Q: What does r²SCAN+rVV10 give for the band of the O-H stretch of hydrogen-bonded OH bonded to Ti (the lower in wavenumber of 2 such; 2 modes per cell) on hydroxylated anatase TiO2(001), with 4.7 terminal OH per nm² (slab model with a cell area of 1.3 nm²) (remark: such values missed their lab check in r2SCAN+rVV10; the real surface's full reconstruction is left out; rough for a hydrogen-bonded group)?
A: The 0→1 transition wavenumber (Morse oscillator estimate) is 2605 cm-1.